Computed values

r2SCAN meta-GGA run on Heusler AlHfNi₂(211) surface, no spin finished: E_surf = 2.2 J/m^2
r2SCAN meta-GGA run on V₆CuO₁₅ (space group P1) finished: elongation of the equilibrium crystal shape = 1.2, flatness of the crystal's equilibrium form = 1.655, percentage of total facet area from the dominant form in the equilibrium morphology = 46 %, average surface energy of the equilibrium crystal shape = 0.48 J/m^2, energy of formation for a particle 5 nanometres in size = -2.323 eV atom⁻¹, sphericity of the Wulff shape = 0.83
r2SCAN meta-GGA run on Fe₄CeNaAs₄ (space group Cmmm) finished: elongation of the equilibrium crystal shape = 1.05, flatness of the crystal's equilibrium form = 1.499, average surface energy of the equilibrium crystal shape = 0.67 J/m^2, energy of formation for a particle 5 nanometres in size = -0.392 eV atom⁻¹
r2SCAN meta-GGA run on MoLaO₅(100) surface (space group P2₁/c) finished: E_surf = 0.5 J/m^2
r2SCAN+rVV10 run on Ti2Si2O7 (space group C2/m) finished: shear modulus = 75 GPa, elastic modulus (E) = 198 GPa
the study of a defect (r2SCAN, against HSE06's band edges) run on AgZn3GaS5 (space group P1), Fe on Ga's site finished: defect formation energy (DFE) with E_F at the center of the band gap, under defect-favoring growth conditions = 0.37 eV
r2SCAN meta-GGA run on GaMn₇N₂ (space group Fm3̄m) finished: density ρ = 6.50 g cm⁻³, decomposition energy (negative if stable) = 14 meV atom⁻¹, cohesive energy of the solid = 3.85 eV atom⁻¹, total DOS at the Fermi energy = 0.42 per eV per atom
r2SCAN+rVV10 run on GaCu₂Sr(101̄4) surface (space group R3̄m) finished: work function Φ = 3.2 eV